At the r²SCAN level, a Zn atom (bonded to 4 O; 3.36 Å from the defect) at an O vacancy (charge +2; the missing O was bonded to 2 In and 2 Zn; nearest metals Zn at 2.0 Å, In at 2.4 Å, Zn at 2.6 Å, In at 2.9 Å and Zn at 3.3 Å) in amorphous ternary oxide containing indium and zinc in a mole ratio of 1 to 5 (remark: such values missed their lab check; a learned potential made the glass) shows a quadrupole coupling C_Q of ⁶⁷Zn of 13.5 MHz and a field-gradient asymmetry η of 0.19.
At the LAK on r2SCAN geometries level, a Zn atom (with a share of the trapped electrons; neighbours O at 2.01, 2.04 and 2.05 Å; nearest metal Ga at 2.46 Å; 1.75 Å from the defect) at an O vacancy holding one H (charge -1; as H on metal; the missing O was bonded to 1 Ga and 3 Zn; nearest metals Ga at 1.6 Å, Zn at 1.7 Å, Zn at 2.1 Å, Zn at 2.2 Å and Zn at 3.0 Å) in amorphous Ga-Zn oxide (Ga:Zn = 1:5) (remark: such values missed their lab check; a learned potential made the glass; it may ionize in a larger cell; metals trap two of the electrons, and in HSE06 such forms are almost never as stable as charge +1) shows a quadrupole coupling C_Q of ⁶⁷Zn of -17.6 MHz and a field-gradient asymmetry η of 0.80.